DFT results

SiF2 adsorbed on the Si-terminated C54 TiSi2(111) surface by optB88-vdW//rev-vdW-DF2 (remark: the same calculation in rev-vdW-DF2 missed its lab check on binding energies) → adsorption free energy in the harmonic approximation at 200 °C and 10 Pa -0.35 eV, adsorption free energy in the harmonic approximation at 300 °C and 10 Pa -0.10 eV, adsorption free energy in the harmonic approximation at 400 °C and 10 Pa 0.14 eV
adsorbed Al(CH3)F2 on Mo(111) by rev-vdW-DF2 (remark: this method missed its lab check on binding energies) → adsorption free energy in the harmonic approximation at 200 °C and 10 Pa -1.64 eV, adsorption free energy in the harmonic approximation at 300 °C and 10 Pa -1.35 eV, adsorption free energy in the harmonic approximation at 400 °C and 10 Pa -1.08 eV
SiCl4 adsorbed on the Si-terminated (10-11) surface of hexagonal MoSi2 by rev-vdW-DF2 (remark: this method missed its lab check on binding energies) → adsorption free energy in the harmonic approximation at 200 °C and 10 Pa 0.75 eV, adsorption free energy in the harmonic approximation at 300 °C and 10 Pa 0.98 eV, adsorption free energy in the harmonic approximation at 400 °C and 10 Pa 1.21 eV
adsorbed CH3OH on Ni/Si-terminated NiSi(111) by rev-vdW-DF2 (remark: this method missed its lab check on binding energies) → adsorption free energy in the harmonic approximation at 200 °C and 10 Pa 0.38 eV, adsorption free energy in the harmonic approximation at 300 °C and 10 Pa 0.62 eV, adsorption free energy in the harmonic approximation at 400 °C and 10 Pa 0.86 eV
adsorbed BH3 on Rh(111) by RPBE//rev-vdW-DF2 (remark: the same calculation in rev-vdW-DF2 missed its lab check on binding energies) → adsorption free energy in the harmonic approximation at 200 °C and 10 Pa -0.89 eV, adsorption free energy in the harmonic approximation at 300 °C and 10 Pa -0.64 eV, adsorption free energy in the harmonic approximation at 400 °C and 10 Pa -0.40 eV
AlH3 adsorbed on Al-terminated θ-CuAl2(001) by rev-vdW-DF2 (remark: this method missed its lab check on binding energies) → adsorption free energy in the harmonic approximation at 200 °C and 10 Pa -0.70 eV, adsorption free energy in the harmonic approximation at 300 °C and 10 Pa -0.44 eV, adsorption free energy in the harmonic approximation at 400 °C and 10 Pa -0.19 eV
Al(CH3CH(CH2)CH3)Cl2 adsorbed at the (110) face of Al3Ti with Al termination by r²SCAN+rVV10//rev-vdW-DF2 (remark: the same calculation in rev-vdW-DF2 missed its lab check on binding energies) → adsorption free energy in the harmonic approximation at 200 °C and 10 Pa -0.61 eV, adsorption free energy in the harmonic approximation at 300 °C and 10 Pa -0.33 eV, adsorption free energy in the harmonic approximation at 400 °C and 10 Pa -0.05 eV
adsorbed cyclo-C(CHCH2)CHCHCHCHCH on the (10-15) surface of ruthenium by rev-vdW-DF2 (remark: this method missed its lab check on binding energies) → adsorption free energy in the harmonic approximation at 200 °C and 10 Pa -2.47 eV, adsorption free energy in the harmonic approximation at 300 °C and 10 Pa -2.17 eV, adsorption free energy in the harmonic approximation at 400 °C and 10 Pa -1.86 eV
Al(CH3)ClF adsorbed on the Al-terminated RuAl(100) surface by rev-vdW-DF2 (remark: this method missed its lab check on binding energies) → adsorption free energy in the harmonic approximation at 200 °C and 10 Pa -0.91 eV, adsorption free energy in the harmonic approximation at 300 °C and 10 Pa -0.62 eV, adsorption free energy in the harmonic approximation at 400 °C and 10 Pa -0.34 eV
adsorbed AlHCl2 on Ir(111) by rev-vdW-DF2 (remark: this method missed its lab check on binding energies; a bond is so stretched that an adsorbate may be little more than its pieces) → adsorption free energy in the harmonic approximation at 200 °C and 10 Pa -1.78 eV, adsorption free energy in the harmonic approximation at 300 °C and 10 Pa -1.52 eV, adsorption free energy in the harmonic approximation at 400 °C and 10 Pa -1.27 eV
MoOCl4 adsorbed on Si-terminated Mo3Si(110) by rev-vdW-DF2 (remark: this method missed its lab check on binding energies) → adsorption free energy in the harmonic approximation at 200 °C and 10 Pa -2.05 eV, adsorption free energy in the harmonic approximation at 300 °C and 10 Pa -1.77 eV, adsorption free energy in the harmonic approximation at 400 °C and 10 Pa -1.48 eV
SiHF3 adsorbed on Si-terminated PtSi(011) (axes b < a < c) by r²SCAN+rVV10//rev-vdW-DF2 (remark: the same calculation in rev-vdW-DF2 missed its lab check on binding energies) → adsorption free energy in the harmonic approximation at 200 °C and 10 Pa 0.83 eV, adsorption free energy in the harmonic approximation at 300 °C and 10 Pa 1.04 eV, adsorption free energy in the harmonic approximation at 400 °C and 10 Pa 1.25 eV